diamond cubic Si, Sb-C pair (Sb_{Si}–C_{i}), charge 0, spin 1/2, about Cs symmetry, nucleus: Si with 4 Si at 2.34 to 2.36 Å, 5.69 Å from the atom with the most spin, mean of 2 alike; hybrid DFT (HSE06) (remark: the isotropic part lacks core polarization); principal ²⁹Si hyperfine value (smallest in size): -12.3 MHz; principal ²⁹Si hyperfine value (middle in size): -12.7 MHz; principal ²⁹Si hyperfine value (largest in size): -15.5 MHz